Task: estimate the r²SCAN result for PtPd3Ge2Si2 [Pm].
Answer: formation enthalpy -0.5 eV per atom

Task: estimate the PET-MAD-S 1.6 (machine-learned potential) result for TiWCN [P3m1].
Answer: formation enthalpy -0.9 eV per atom

Q: What does PBE+D3(BJ) give for a two-dimensional crystal of NbSTe [R3m] (1-layer slab)?
A: The formation enthalpy is -0.7 eV per atom.

Task: estimate the SevenNet-0 (machine-learned potential) result for TaNbMoP3 [Amm2].
Answer: formation enthalpy -0.8 eV per atom

Q: What does PET-OMat-S+D3(BJ) (machine-learned potential) give for Sn3Si2C4Ge [P1]?
A: The formation enthalpy is 0.4 eV per atom.

Task: estimate the DFT-LDA result for AuCu3-type YIn3 [Pm-3m] (remark: doubtful: it includes the strain energy of another functional's geometry).
Answer: formation enthalpy -0.5 eV per atom

Q: What does GGA-PBEsol give for CaMgGe4O10 [P1]?
A: The formation enthalpy is -2.1 eV per atom.

Task: estimate the PET-MAD-S 1.6+D3(BJ) (machine-learned potential) result for In9AlGa2Te3Se9 [P31m].
Answer: formation enthalpy -0.6 eV per atom

Task: estimate the GGA-PBE result for a sheet of Zr2VSe6.
Answer: formation enthalpy -1.1 eV per atom

Task: estimate the MS2 result for AlGa3O6 [Cm] (remark: doubtful: it includes the strain energy of another functional's geometry).
Answer: formation enthalpy -2.1 eV per atom

Q: What does DFT-LDA give for TiO2 [P3221]?
A: The formation enthalpy is -3.2 eV per atom.
When TiO2 (phase not stated) is measured, the formation enthalpy is -944 kJ/mol (298 K).

Task: estimate the PET-OMat-S (machine-learned potential) result for FeCo3Ni4B4 [Amm2].
Answer: formation enthalpy -0.3 eV per atom